First-principles data

Q: What does HSE06 give for Cu2Au2ZrScMg2 [P-4m2] (cell parameters taken from Mg2ScZrAu2Ag2)?
A: The calculated band gap is 0.0 eV.

Task: estimate the HSE06 result for Na6OSe2 [P-3m1] (cell parameters taken from Na6OTe2).
Answer: calculated band gap 2.0 eV

Task: estimate the r2SCAN result for RbAgS [P63/mmc].
Answer: calculated band gap 0.8 eV

Task: estimate the TM result for Ti2N2O [I4/mmm] (cell parameters taken from Zr2N2O).
Answer: calculated band gap 0.9 eV

Task: estimate the GW (G₀W₀@r2SCAN) result for Sr2AgO2Br [R-3m].
Answer: calculated band gap 4.5 eV

Task: estimate the r2SCAN result for B3N2P [C222] (at 3 gigapascals).
Answer: calculated band gap 1.7 eV

Task: estimate the HSE06 result for CoPb2 [I4/mcm].
Answer: calculated band gap 0.0 eV

Q: What does r2SCAN+rVV10+SOC give for Ti2ZrN [Cmmm]?
A: The calculated band gap is 0.0 eV.

Task: estimate the HSE06+D3(BJ) result for Te5Se3O16 [Pm] (remark: doubtful: the cell isn't fully relaxed).
Answer: calculated band gap 4.5 eV

Task: estimate the HSE06 result for MgBeSn2P2As2 [P1] (+3% biaxial strain in the (001) plane, other dimensions held).
Answer: calculated band gap 1.3 eV

Task: estimate the HLE17 result for HgZnO2 [I-42d] (on the lattice of CdZnO2).
Answer: calculated band gap 0.3 eV

Task: estimate the LDA result for HgAgNaGeSSe3 [P1] (+2% (010) biaxial strain) (remark: doubtful: the gap is so narrow that the bands may be crossed or inverted).
Answer: calculated band gap 0.1 eV

Task: estimate the SCAN result for ZnPd4La [Cmmm] (-4.5% (100) biaxial strain, out-of-plane dimension fixed).
Answer: calculated band gap 0.0 eV

Task: estimate the RS-DDH result for Na3LiSr2O4 [Cm].
Answer: calculated band gap 5.7 eV

Task: estimate the HSE06 result for ZrOSe [P4/nmm] (cell parameters taken from ZrOS).
Answer: calculated band gap 1.0 eV

Q: What does sX-LDA give for BiAg3Se4 [P-43m]?
A: The calculated band gap is 0.0 eV.

Q: What does HSE06 give for Ga3Al2BP6 [P3m1]?
A: The calculated band gap is 1.5 eV.

Q: What does HSEsol give for AuSrBaO2I [C2/m]?
A: The calculated band gap is 3.4 eV.

Task: estimate the HSE06 result for Tl2PdCl3Br [Amm2] (-0.8% uniaxial strain along [001]).
Answer: calculated band gap 2.0 eV

Task: estimate the HSE06 result for LiMoTa2 [P4/mmm].
Answer: calculated band gap 0.0 eV

Task: estimate the HSE06 result for TiNbMoZn [P4mm].
Answer: calculated band gap 0.0 eV

Q: What does r2SCAN give for AlGa3SbAs3 [Pmm2]?
A: The calculated band gap is 0.7 eV.

Q: What does LDA give for Pt2SnMoSe8 [P2/m]?
A: The calculated band gap is 0.0 eV.

Task: estimate the AM05 result for AlNi3Ti2 [P4/mmm].
Answer: calculated band gap 0.0 eV